First-principles data

crystal & space group & functional & result \\
\hline
Br2 K1 Rb1 & P4/mmm & r2SCAN+rVV10 shifted to the HSE06 gap & static index of refraction (electronic only) 1.60; electronic contribution to the dielectric constant 2.57; 589 nm refractive index 1.63; zero-frequency electronic birefringence Δn(0) 0.000; refractive-index anisotropy at 589 nm 0.000; Abbe number Vd 38 \\
Bi1 Ga1 Hf2 Pd2 & I-42d & r2SCAN shifted to the HSE06 gap + SOC & static index of refraction (electronic only) 4.44; electronic contribution to the dielectric constant 19.7; 589 nm refractive index 4.97; zero-frequency electronic birefringence Δn(0) 0.021; refractive-index anisotropy at 589 nm 0.258; direct absorption edge (α = 1 μm⁻¹) 1.09 eV \\